{"compound": "GaAl5N3P3", "space_group": "Cm", "system": "S substituting for N (site 3 of 3), 1 in 9", "method": "DFT (PBE)", "remark": "doubtful", "total magnetic moment per cell [Bohr magnetons]": 0.000, "max. atomic spin moment ms [Bohr magnetons]": 0.000}
{"compound": "ZrSSe", "space_group": "P3m1, no. 156", "system": "sheet, 2 layers", "method": "PET-MAD-S 1.6+D3(BJ) (machine-learned potential)", "cleaving energy [J m-2]": 0.36}
{"compound": "TiGeSi2N4O2", "space_group": "P1", "method": "DFT (PBEsol)", "remark": "doubtful", "harmonic mean of the directional hole effective masses [m_e]": 1.795}
{"compound": "hexagonal-diamond Ge", "system": "(10-10) face, 3.5 Å film, hydrogen-capped", "method": "DFT (PBEsol)", "E_surf with the bulk solid and H₂ molecules as reference states [J m-2]": 0.294}
{"compound": "LaBi₂O₄Cl", "space_group": "P4/mmm, no. 123", "system": "neutral La-on-Bi antisite (La_Bi), 32-atom cell", "method": "r2SCAN meta-GGA", "mean radial displacement of the defect's first coordination shell (positive outward) [Å]": 0.062, "maximum atomic displacement in the host lattice [Å]": 0.169}
{"compound": "ordered Ga₀.₅Al₀.₅As", "space_group": "P1, no. 1", "system": "neutral Ga monovacancy (V_Ga) (site 1 of 2), 32-atom cell", "method": "r2SCAN meta-GGA", "remark": "doubtful: the moment doesn't fit the electron count, so bands are partly filled on this k-mesh", "total magnetic moment per cell [Bohr magnetons]": 2.651, "max. atomic spin moment ms [Bohr magnetons]": 0.286}
{"compound": "InAlS₃", "space_group": "R3c, no. 161", "system": "(11-20) face, 9.5 Å film", "method": "DFT (PBE)", "specific surface energy [J m-2]": 0.35}
{"compound": "GeSe₂", "space_group": "I-42d, no. 122", "system": "(110) face, 6.4 Å film", "method": "DFT (PBE)", "conduction band minimum below the vacuum level [eV]": 4.42}
{"compound": "HfWTi₂O₈", "space_group": "Cmm2, no. 35", "system": "In incorporated on the Ti sublattice (In_Ti) (site 2 of 2), 1 in 4", "method": "DFT (PBEsol)", "total magnetic moment per cell [Bohr magnetons]": 0.627}
{"compound": "Ti₂NbN₃", "space_group": "I4/mmm, no. 139", "system": "(001) face, 19.2 Å film", "method": "DFT (PBEsol)", "mean NN distance [Å]": 2.084, "slab thickness d between the centres of the outermost atoms [Å]": 17.29, "shortest interatomic distance d_min [Å]": 2.035}
{"compound": "MgAl₃", "space_group": "P6₃/mmc, no. 194", "method": "DFT (PBEsol)", "mean atomic volume [Å^3/atom]": 17.6}
{"compound": "EuIn₂Bi₂", "space_group": "P-3m1, no. 164", "method": "r2SCAN meta-GGA", "magnetic moment per atom [μB/atom]": 1.43}